gas-phase reaction BiH2Br → BiH + HBr
functional: transition-state theory on ωB97M(2)//ωB97M-V
remark: not checked against measurements; the products need a change of spin
decadic logarithm of k∞ in s⁻¹ at a temperature of 200 °C: -1.8
decadic logarithm of k∞ in s⁻¹ at a temperature of 300 °C: 0.9
decadic logarithm of k∞ in s⁻¹ at a temperature of 400 °C: 2.8

the gas-phase reaction Hf(tBu)Cl3 → HfHCl3 + Me2C=CH2
functional: transition-state theory on r²SCAN-D4//PBE0-D3(BJ)
remark: not checked against measurements
decadic logarithm of k∞ in s⁻¹ at a temperature of 200 °C: -0.8
decadic logarithm of k∞ in s⁻¹ at a temperature of 300 °C: 1.7
decadic logarithm of k∞ in s⁻¹ at a temperature of 400 °C: 3.5

gas-phase reaction Ti(NMe2)3(NEt2) → Ti(NHEt)(NMe2)3 + C2H4
functional: transition-state theory on ωB97M(2)//PBE0-D3(BJ)
remark: not checked against measurements
decadic logarithm of k∞ in s⁻¹ at a temperature of 200 °C: -17.3
decadic logarithm of k∞ in s⁻¹ at a temperature of 300 °C: -12.0
decadic logarithm of k∞ in s⁻¹ at a temperature of 400 °C: -8.2

gas-phase reaction Si(iBu)(NMe2)3 → SiH(NMe2)3 + Me2C=CH2
functional: transition-state theory on ωB97M-V//PBE0-D3(BJ)
remark: not checked against measurements
decadic logarithm of k∞ in s⁻¹ at a temperature of 200 °C: -22.0
decadic logarithm of k∞ in s⁻¹ at a temperature of 300 °C: -15.9
decadic logarithm of k∞ in s⁻¹ at a temperature of 400 °C: -11.5

gas-phase reaction BiH2(SH) → BiH + H2S
functional: transition-state theory on ωB97M-V//PBE0-D3(BJ)
remark: not checked against measurements; the products need a change of spin
decadic logarithm of k∞ in s⁻¹ at a temperature of 200 °C: -0.8
decadic logarithm of k∞ in s⁻¹ at a temperature of 300 °C: 1.7
decadic logarithm of k∞ in s⁻¹ at a temperature of 400 °C: 3.4

gas-phase reaction As(OiPr)3 → As(OH)(OiPr)2 + propene
functional: transition-state theory on ωB97M(2)//PBE0-D3(BJ)
remark: not checked against measurements
decadic logarithm of k∞ in s⁻¹ at a temperature of 200 °C: -13.4
decadic logarithm of k∞ in s⁻¹ at a temperature of 300 °C: -8.6
decadic logarithm of k∞ in s⁻¹ at a temperature of 400 °C: -5.2

the gas-phase reaction Zr(iPr)4 → ZrH(iPr)3 + propene
functional: transition-state theory on ωB97M-V
remark: not checked against measurements; the saddle lies below the separated products
decadic logarithm of k∞ in s⁻¹ at a temperature of 200 °C: 0.4
decadic logarithm of k∞ in s⁻¹ at a temperature of 300 °C: 2.5
decadic logarithm of k∞ in s⁻¹ at a temperature of 400 °C: 4.0

gas-phase reaction AlH2(iBu) → AlH3 + Me2C=CH2
functional: transition-state theory on r²SCAN-D4//PBE0-D3(BJ)
remark: not checked against measurements; the saddle lies below the separated products
decadic logarithm of k∞ in s⁻¹ at a temperature of 200 °C: 4.3
decadic logarithm of k∞ in s⁻¹ at a temperature of 300 °C: 5.8
decadic logarithm of k∞ in s⁻¹ at a temperature of 400 °C: 6.8

gas-phase reaction Ca(OEt)2 → Ca(OH)(OEt) + C2H4
functional: transition-state theory on CCSD(T)//PBE0-D3(BJ)
remark: not checked against measurements
decadic logarithm of k∞ in s⁻¹ at a temperature of 200 °C: -16.0
decadic logarithm of k∞ in s⁻¹ at a temperature of 300 °C: -10.9
decadic logarithm of k∞ in s⁻¹ at a temperature of 400 °C: -7.2

gas-phase reaction GaH2(NEtMe) → GaH + HNEtMe
functional: transition-state theory on CCSD(T)//PBE0-D3(BJ)
remark: not checked against measurements
decadic logarithm of k∞ in s⁻¹ at a temperature of 200 °C: -13.6
decadic logarithm of k∞ in s⁻¹ at a temperature of 300 °C: -8.9
decadic logarithm of k∞ in s⁻¹ at a temperature of 400 °C: -5.6

the gas-phase reaction SiH3(iBu) → SiH2 + isobutane
functional: transition-state theory on PBE0-D3(BJ)
remark: not checked against measurements
decadic logarithm of k∞ in s⁻¹ at a temperature of 200 °C: -17.5
decadic logarithm of k∞ in s⁻¹ at a temperature of 300 °C: -12.1
decadic logarithm of k∞ in s⁻¹ at a temperature of 400 °C: -8.3

gas-phase reaction ZrCl3(NMe2) → ZrHCl3 + MeN=CH2
functional: transition-state theory on ωB97M(2)//PBE0-D3(BJ)
remark: not checked against measurements; the saddle lies below the separated products
decadic logarithm of k∞ in s⁻¹ at a temperature of 200 °C: -8.1
decadic logarithm of k∞ in s⁻¹ at a temperature of 300 °C: -4.3
decadic logarithm of k∞ in s⁻¹ at a temperature of 400 °C: -1.7